Task: estimate the scalar-relativistic r²SCAN result for the isolated neutral Mn–Mn diatomic system (best candidate found for the electronic ground state).
Answer: energy of the next electron configuration found above the lowest (0.2 Å apart) 0.08 eV, energy of the next electron configuration found above the lowest (0.25 Å apart) 0.84 eV, energy of the next electron configuration found above the lowest (0.45 Å apart) 0.30 eV, energy of the next electron configuration found above the lowest (0.6 Å apart) 0.91 eV, energy of the next electron configuration found above the lowest (0.7 Å apart) 0.74 eV and energy of the next electron configuration found above the lowest (0.8 Å apart) 0.09 eV

Task: estimate the scalar-relativistic r²SCAN result for a free pair of neutral helium and manganese atoms (best candidate found for the electronic ground state).
Answer: energy of the next electron configuration found above the lowest (0.9 Å apart) 0.33 eV, energy of the next electron configuration found above the lowest (1 Å apart) 0.42 eV, energy of the next electron configuration found above the lowest (1.1 Å apart) 0.36 eV, energy of the next electron configuration found above the lowest (1.2 Å apart) 0.16 eV, energy of the next electron configuration found above the lowest (1.3 Å apart) 0.38 eV and energy of the next electron configuration found above the lowest (1.4 Å apart) 0.48 eV